| Formula | Space group | Case | Theory | Remark | Result |
|---|---|---|---|---|---|
| (0001)-oriented wurtzite-phase ZnO, surface-hydroxylated to 5.6 bridging OH groups/nm² | - | Cl atom (in ClH2Si; bonded to Si) of the adsorbed product of the step O-H* + SiH2Cl2 → O-SiH2Cl* + HCl, θ = 0.92 nm⁻² | HSE06 ΔSCF on r2SCAN+rVV10 geometries | not checked against measurements; the slab has an unscreened polarization field; the product may have lower forms | Cl 2p3/2 core-level shift with respect to Si-bound Cl in gaseous SiH2Cl2 -2.85 eV |
| polar orthorhombic (Pca21) HfO2 with Cd on 3.12% of the cation sites and compensating vacancies on 1.56% of the O sites | - | stress-free, one SQS (Hf31CdO63), homogeneous switching, polar layers become spacers and spacers become polar | r2SCAN+rVV10 | not checked against measurements; another path to the same state is lower | ferroelectric switching energy barrier 102.4 meV per formula unit |
| zirconia | P42/nmc | tetragonal structure, in shear on (011) along [100], other stresses relaxed | r2SCAN | - | lowest Christoffel eigenvalue ρv² over all propagation directions at 3.5% shear strain -0.3 GPa |
| SO2 on the 2×1 Si(100) surface, each dimer half OH- and half H-terminated, with the OH ends all on one side of the row | - | adsorbed without dissociation, 0.85/nm² | r2SCAN+rVV10 | at best metastable, as a reacted form is lower in r2SCAN+rVV10 | surface preparation energy (distortion to the adsorption geometry) 0.09 eV; deformation energy of the adsorbate 0.02 eV; interaction energy between the distorted adsorbate and distorted surface -0.68 eV; change in nonlocal dispersion energy on adsorption -0.20 eV; zero-point energy change upon adsorption (ΔZPE) 0.04 eV; largest harmonic wavenumber of the adsorbed species 1304 cm⁻¹ |
| Ti5Ge3 | P63/mcm | structure optimized with r2SCAN | r2SCAN | - | vF (Fermi-surface average) 2.73 ×10⁵ m/s |
| aqueous Si(CH2SiH3)F2-CH2SiH3 + H3O⁺ acid hydrolysis reaction (Si–C cleavage, cluster model of SiC or SiCO) | - | adduct-free direct pathway, 1 M etchant, 3 added explicit waters | ωB97M-V/C-PCM//B3LYP-D4 | this method missed its lab check; probably too high, as the hydronium must stay beside the bond | Gibbs free energy of the reactant complex relative to the separated reactants at 25 °C 43.6 kJ/mol; free energy of activation for step 1 (hydrogen transfer) relative to the separate reactants at 25 °C 189.1 kJ/mol; Gibbs energy change on forming the intermediate (bond not yet broken) from the isolated reactants at 25 °C 184.4 kJ/mol; Gibbs energy of the second transition state relative to the separated reactants (Si-O forms, Si-C breaks and H transfer, 25 °C) 190.8 kJ/mol; ΔG of the product complex vs. separated reactants (25 °C) -26.5 kJ/mol |
| an isolated pair of neutral B and Y atoms | - | lowest electronic state found, head-on collision, by centre-of-mass energy | scalar-relativistic LDA | not checked against measurements | distance of closest approach at 1 eV 1.520 angstrom; distance of closest approach at 3 eV 1.423 angstrom; distance of closest approach at 10 eV 1.236 angstrom; distance of closest approach at 30 eV 1.032 angstrom; distance of closest approach at 100 eV 0.797 angstrom; distance of closest approach at 300 eV 0.573 angstrom |
| reaction SiFBrI(g) + e⁻ → SiFI⁻(g) + Br(g) | - | - | PBE0-D3(BJ)//ωB97X-D3(BJ) | not checked against measurements | thermodynamic threshold energy at 0 K 1.06 eV |
| β-Si3N4(0001) with 6.0 OH/nm² and 6.0 NH/nm² | - | reaction N-H* + butanal → N-(butanal·H)*, in-plane cell area 1.50 nm² | rev-vdW-DF2//r2SCAN+rVV10 | r2SCAN+rVV10 missed its lab check on barriers; a lower path may exist; the slab has a lower form | activation energy from the adsorbed state 2.22 eV; transition-state energy referenced to the reactants at infinite separation 1.53 eV |
| gas-phase dissociation GeEt → Ge + C2H5 | - | - | PBE0-D3(BJ)//ωB97X-D3(BJ) | not checked against measurements; an atom's spin-orbit lowering may be too small | BDE at 0 K 2.40 eV |
| monoclinic hafnium oxide | P21/c | carbon-carbon pair (C_O–C_O), charge +1, spin 1/2, on the O site with 3 Hf at a mean 2.08 Å and the O site with 3 Hf at a mean 2.08 Å, about C1 symmetry, nucleus: C with 1 C at 1.30 Å and 3 Hf at 2.29 to 2.62 Å, part of the defect and with the most spin | r2SCAN on HSE06 geometries | in a test radical the isotropic part was over 25% off the all-electron value | carbon-13 contact hyperfine coupling 14.4 MHz; dipolar ¹³C hyperfine coupling constant T (A∥ = a_iso + 2T) 22.6 MHz |
| dissociation of SnFCl2 into SnCl2 and F in the gas phase | - | - | ωB97M-V//ωB97X-D3(BJ) | not checked against measurements | BDE at 0 K 2.88 eV |
| Co(CH3C(O)CHC(CH2)O) adspecies on (110)-oriented CoAl ending in a mixed Al/Co layer | - | - | rev-vdW-DF2 | - | intra-adsorbate C–H bond length 1.17 angstrom; max. C-C bond length (adsorbate) 1.50 angstrom; longest C-O bond length in the adsorbate 1.32 angstrom; intra-adsorbate Co–O bond length 1.83 angstrom |
| amorphous SiO2 with 4.1 OH per nm² | - | reaction O-H* + WF6 → O-WF5* + HF, 1.45 nm² cell | HSE06-D3(BJ)//r2SCAN+rVV10 | r2SCAN+rVV10 missed its lab check on barriers; one patch of a glass that a learned potential made; the slab has a lower form | activation energy from the adsorbed state 0.72 eV; transition-state energy referenced to the reactants at infinite separation 0.09 eV |
| copper | Fm-3m | step edge parallel to [010] between (100) terraces, no reconstruction, monolayer-high, from the (501) vicinal surface with 8.9 Å wide terraces | PBEsol | such dipoles came out smaller than the few measured ones | electric dipole moment of one repeat length of step (positive for work function change ΔΦ < 0) 0.109 D |
| the reaction cyclo[CH(CH2CH3)CH2CH2CH2CH2]* → cyclo[C(CH2CH3)CH2CH2CH2CH2]* + H* on Si-terminated CoSi2(111) | - | - | rev-vdW-DF2 | not checked against measurements | ΔE_rxn (species adsorbed separately) 0.04 eV |